monoclinic Zn₃Mg₃S₅Se [Cm]
functional: MS2
remark: doubtful: it includes the strain energy of another functional's geometry
heat of formation: -1.1 eV per atom

tetragonal GaNbHf₂ [P4/mmm], (110) face, 9.7 Å film
functional: r²SCAN
electronic density of states near the Fermi level (within about 0.2 eV): 1.106 states/eV per atom

monoclinic HgCd₅Se₄Te₂ [Cm], tellurium-site bismuth (next to 3 Cd and 1 Hg), 1 in 6
functional: optB88-vdW
remark: doubtful: it includes the strain energy of another functional's geometry
substitution energy E_sub: 1.6 eV

tetragonal Ga₂Ca₂Sr [P4/mbm], (100) face, 12.3 Å film
functional: HSE
remark: doubtful: it includes the strain energy of another functional's geometry
surface energy per unit area: 0.7 J/m²

CaNi2Ga2, (100) film, about 8 Å thick, with Li for the outermost Ca
functional: r²SCAN
vacuum work function: 4.3 eV

V2MoCr [P4/mmm]
functional: SevenNet-0 (machine-learned potential)
elastic stiffness constant C11: 321.1 GPa
elastic stiffness constant C12: 205.8 GPa
elastic stiffness constant C13: 200.6 GPa
elastic stiffness constant C33: 297.9 GPa
elastic stiffness constant C44: -50.74 GPa

orthorhombic ZrHf₂N [Pnna]
functional: GGA-PBEsol
incompressibility: 146 GPa

rhombohedral HfMgAs₂ [R3m], (112̄0) face, 3.8 Å film
functional: r2SCAN+SOC
remark: doubtful: it includes the strain energy of another functional's geometry
surface energy per unit area: 0.7 J/m²

orthorhombic CrInS₃ [Cmc2₁], 2D sheet, 1 layer
functional: r2SCAN+rVV10
largest atomic spin magnetic moment: 2.926 Bohr magnetons

SnSc₂N, (112̄0) thin film, about 10 Å thick (on the ordered crystal's own axes)
functional: HSEsol
vacuum work function: 3.0 eV

orthorhombic Mo₁₁Ti [Cmmm], (010) face, 19.9 Å film
functional: r²SCAN
electronic density of states near the Fermi level (within about 0.2 eV): 0.610 states/eV per atom

β′-molybdenum(VI) oxide, molybdenum-site germanium (site 2 of 2), 1 in 8
functional: r2SCAN+rVV10
total spin magnetic moment of the cell: 2 Bohr magnetons
largest atomic spin magnetic moment: 0.778 Bohr magnetons

rhombohedral W₂Ba₃O₉ [R3̄c], tungsten-site rhodium, 1 in 4
functional: GGA-PBEsol
a-axis length: 10.03 Å
c-axis lattice parameter: 13.85 Å
average nearest-neighbor distance at the 3-coordinate dopant site: 1.849 Å
relative change in mean atomic volume: -0.947 %

tetragonal Bi₂Sr₃BaS [I4mm]
functional: GGA-PBEsol
V/N: 38 Å3/atom

1T-titanium disulfide, titanium-site platinum, 1 in 9
functional: r2SCAN+rVV10
theoretical widest DOS gap near the Fermi level E_F: 0.331 eV
theoretical highest occupied to lowest unoccupied eigenvalue gap: 0.331 eV
lab value: undoped TiS2 (C6, P-3m1): optical gap 0.7 eV (298 K, Ti1+xS2, x near 0)

orthorhombic Fe₂UB₆ [Immm], boron-site carbon (3-fold site), 1 in 18
functional: GGA-PBEsol
a-axis length: 3.109 Å
b-axis lattice constant: 6.005 Å
c-axis lattice parameter: 8.111 Å
average nearest-neighbor distance at the 3-coordinate dopant site: 1.658 Å
relative change in mean atomic volume: -0.477 %

tetragonal Ru₃WSi₂ [P4/mmm], (101) face, 11.0 Å film
functional: r²SCAN
vacuum work function: 4.3 eV

Cs4SSe [R-3m], neutral S vacancy, 24-atom cell
functional: HISS
theoretical widest DOS gap near the Fermi level E_F: 2.017 eV

monoclinic ordered Sr₀.₅Ca₁.₅Si₀.₅Ge₀.₅ [Pm]
functional: PET-OMat-S+D3(BJ) (machine-learned potential)
Hill-averaged shear modulus G_H: 22.98 GPa
Young's modulus (Voigt–Reuss–Hill average): 57.14 GPa
highest zone-center phonon frequency of the computed cell: 259.7 cm-1
energy of mixing ΔE_mix (reference states: SrCa₃Ge₂ and SrCa₃Si₂, both in space group Pmc21): 0.285 meV atom⁻¹
Poisson's ratio (Hill): 0.243
longitudinal acoustic velocity (polycrystalline average): 4.714 km/s

In5Al2P7 [P1], Cd substituting for In (site 3 of 5), 1 in 10
functional: MACE-MPA-0 (machine-learned potential)
substitution energy E_sub: 0.3 eV

Sr10Bi4O3 [I4/mmm], neutral Bi-on-Sr antisite (site 2 of 4), 34-atom cell, from the pure elements
functional: r²SCAN
remark: doubtful
formation enthalpy: -0.6 eV

V3Mo2Ru [Cmmm]
functional: GGA-PBEsol
incompressibility: 256 GPa

MgBi2 [C2/m], neutral Bi vacancy (12-fold site), 36-atom cell
functional: GGA-PBEsol
electronic density of states near the Fermi level (within about 0.4 eV): 0.471 states/eV per atom

HfTaS2Se2, sheet
functional: GGA-PBEsol
electronic density of states near the Fermi level (within about 0.4 eV): 0.352 states/eV per atom